Ag-doped Σ5 (210)[001] symmetric tilt grain boundary of bcc Mo, replacing Mo at the most open boundary site, coverage of one solute atom per 0.89 nm² by r2SCAN meta-GGA (remark: this method missed its lab check) -> segregation energy ΔE_seg from a bulk Mo substitutional site (negative if bound) -1.20 eV